DFT results

| crystal | case | theory | mean length of its Al-Al bonds to the surface (before the kick) [Å] | Bader effective charge of the struck aluminum atom before momentum transfer [e] | avg. Bader charge (bonded Al neighbors, pre-kick) [e] |
|---|---|---|---|---|---|
| clean Al(100) | recoil ejection of Al from the surface, kick along the outward normal to the Al atom, which has 8 Al-Al bonds to the surface and is outermost, 1.27 nm² cell at 0 K | DFT (r2SCAN) | 2.83 | 0.03 | 0.00 |